Computed values

Q: What does rVV10 give for C₂₂H₁₂N₂O₂S (No. 2) (at 1 gigapascals)?
A: The longest distance from O to its first shell of neighbours is 1.458 Å and the change in volume is -5.685 %.

Q: What does r2SCAN meta-GGA give for Mg7Se5Te2 (R3m)?
A: The volume is 28.2 Å³/atom.

Q: What does HSE06 hybrid DFT give for ordered LaAl₀.₇₅In₀.₂₅ (No. 12)?
A: The theoretical band gap is 0.00 eV.

Q: What does DFT (PBEsol) give for Ni3Sn2Sb (Cmcm)?
A: The volume is 16.7 Å³/atom.

Q: What does DFT (PBEsol) give for AlO₈Sc₃Zn₂ (No. 166)?
A: The volume is 11.2 Å³/atom.

Task: estimate the DFT (PBEsol) result for ordered Ta₀.₇₅Nb₀.₂₅C (No. 42).
Answer: formation energy -0.24 eV/atom

Task: estimate the rev-vdW-DF2 result for AgAlCu₃Ni₃ (No. 160).
Answer: theoretical band gap 0.00 eV

Q: What does PBE0 give for Cd₄S₃Se₂Sn (No. 160)?
A: The theoretical band gap is 2.12 eV.